Computed values

We ran r²SCAN+rVV10 on ZrO2 in the antipolar Pbca structure with a cation-site Ti doping level of 3.12% (0 GPa, Zr31TiO64 quasirandom supercell, single configuration) (remark: not checked against measurements) and found that its energy relative to the polar Pca21 phase is -12.5 meV per formula unit. When P21/c HfO2 with 6.25% of the cations replaced by C (0 GPa, Hf30C2O64 quasirandom supercell, single configuration) is calculated with PBEsol (remark: not checked against measurements), the energy relative to the polar Pca21 phase is -62.3 meV per formula unit. We ran HSE06 on r²SCAN+rVV10 geometries on the nonpolar orthorhombic Pbcn polymorph of Hf0.5Zr0.5O2 at an Sc cation fraction of 6.25% and a compensating O-vacancy site fraction of 1.56% (0 GPa, Hf15Zr15Sc2O63 quasirandom supercell, single configuration) (remark: not checked against measurements) and found that its energy relative to the polar Pca21 phase is 42.5 meV per formula unit. When Gd,Nb co-doped antipolar orthorhombic Pbca Hf0.5Zr0.5O2 with 12.5% Gd and 12.5% Nb on the cation sites (0 GPa, Hf12Zr12Gd4Nb4O64 quasirandom supercell, single configuration) is calculated with r²SCAN+rVV10 (remark: not checked against measurements), the energy relative to the polar Pca21 phase is -11.7 meV per formula unit.